Calculated properties

Q: What does LAK on r2SCAN geometries give for an In atom (bonded to 5 O; 3.92 Å from the defect) at an O vacancy holding one H (charge +1; as H on metal; the missing O was bonded to 1 Ga and 3 Zn; nearest metals Ga at 1.9 Å, Zn at 2.1 Å, Zn at 2.7 Å, Zn at 3.3 Å and Zn at 3.4 Å) in amorphous InGaZnO4 of low density (5.53 g/cm³) (remark: such values missed their lab check, which had only other elements; a learned potential made the glass)?
A: The ¹¹⁵In quadrupolar coupling constant C_Q is 315 MHz.

Task: estimate the r²SCAN result for an In atom (with a share of the trapped electrons; neighbours O at 2.11, 2.12, 2.14 and 2.31 Å; nearest metal Ga at 2.75 Å; 1.92 Å from the defect) at an O vacancy (charge 0; the missing O was bonded to 3 In and 1 Ga; nearest metals Ga at 1.6 Å, In at 1.9 Å, In at 2.4 Å, In at 2.4 Å and Ga at 3.5 Å) in a-InGaZnO (In:Ga:Zn = 2:1:2) (remark: such values missed their lab check, which had only other elements; a learned potential made the glass).
Answer: ¹¹⁵In quadrupolar coupling constant C_Q -156 MHz and quadrupolar asymmetry 0.73

Q: What does r²SCAN give for an In atom (with a share of the trapped electrons; neighbours O at 2.04, 2.06, 2.08 and 2.13 Å; nearest metal In at 3.02 Å; 2.73 Å from the defect) at an O vacancy (charge 0; the missing O was bonded to 3 In and 1 Zn; nearest metals In at 1.8 Å, Zn at 2.4 Å, In at 2.6 Å, In at 2.7 Å and In at 3.0 Å) in amorphous In-Zn oxide (In:Zn = 5:1) (remark: such values missed their lab check, which had only other elements; a learned potential made the glass; it may ionize in a larger cell; the sign means little, as η is near 1)?
A: The ¹¹⁵In quadrupolar coupling constant C_Q is 342 MHz and the quadrupolar asymmetry is 0.88.

Task: estimate the LAK on r2SCAN geometries result for an In atom (bonded to 5 O and 1 H; to 5 O without the defect; 2.03 Å from the defect) at interstitial H (charge -1; as H on metal; nearest metals In at 1.8 Å, In at 2.0 Å, In at 3.1 Å, In at 3.4 Å and In at 3.4 Å) in In2O3 (amorphous) (remark: such values missed their lab check, which had only other elements; a learned potential made the glass; usually not the lowest form at this charge; includes a lasting rearrangement of the glass; the sign means little, as η is near 1).
Answer: ¹¹⁵In quadrupolar coupling constant C_Q 145 MHz

Task: estimate the LAK on r2SCAN geometries result for an In atom (bonded to 5 O; to 6 O without the defect; 3.95 Å from the defect) at interstitial H (charge -1; as H on metal; nearest metals Zn at 1.6 Å, Zn at 2.0 Å, Ga at 2.5 Å, In at 3.2 Å and In at 3.2 Å) in a-InGaZnO (In:Ga:Zn = 4:2:3) (remark: such values missed their lab check, which had only other elements; a learned potential made the glass; usually not the lowest form at this charge).
Answer: ¹¹⁵In quadrupolar coupling constant C_Q -212 MHz

Q: What does LAK on r2SCAN geometries give for an In atom (bonded to 4 O; to 5 O without the defect; 2.77 Å from the defect) at interstitial H (charge -1; as H on metal; nearest metals In at 1.8 Å, In at 2.2 Å, Ga at 2.6 Å, In at 2.8 Å and In at 3.4 Å) in a-InGaZnO (In:Ga:Zn = 3:1:1) (remark: such values missed their lab check, which had only other elements; a learned potential made the glass; usually not the lowest form at this charge; includes a lasting rearrangement of the glass)?
A: The ¹¹⁵In quadrupolar coupling constant C_Q is 156 MHz.

Task: estimate the HSE06 on r2SCAN geometries result for an In atom (bonded to 4 O at 1.98 to 2.22 Å) in amorphous In-Ga-Zn oxide (In:Ga:Zn = 5:1:6) (defect-free, quenched sample 3) (remark: such values missed their lab check, which had only other elements; a learned potential made the glass).
Answer: ¹¹⁵In quadrupolar coupling constant C_Q -490 MHz

Q: What does LAK on r2SCAN geometries give for an In atom (bonded to 6 O; 2.60 Å from the defect) at interstitial H (charge +1; as a hydroxyl; nearest metals In at 2.6 Å, Zn at 2.6 Å, In at 2.7 Å, In at 2.8 Å and Ga at 3.2 Å) in a-InGaZnO (In:Ga:Zn = 4:1:1) (remark: such values missed their lab check, which had only other elements; a learned potential made the glass)?
A: The ¹¹⁵In quadrupolar coupling constant C_Q is -134 MHz.

Q: What does r2SCAN with semicore states give for an In atom (bonded to 4 O at 1.97 to 2.10 Å) in amorphous In-Ga-O with In:Ga = 3:1 (defect-free, melt-quenched sample 4) (remark: such values missed their lab check, which had only other elements; a learned potential made the glass)?
A: The ¹¹⁵In quadrupolar coupling constant C_Q is -327 MHz.